Computed values

crystal	case	method	remark	ionization rate constant Kiz for Maxwellian electrons at Te = 2 eV [m³/s]	ionization rate constant Kiz for Maxwellian electrons at Te = 3 eV [m³/s]	ionization rate constant Kiz for Maxwellian electrons at Te = 5 eV [m³/s]	ionization rate constant Kiz for Maxwellian electrons at Te = 10 eV [m³/s]
gaseous SnH2	name: tin dihydride	binary-encounter-Bethe (BEB) theory on G0W0 levels//ωB97X-D3(BJ)	not checked against measurements	4.9e-16	3.1e-15	1.5e-14	6e-14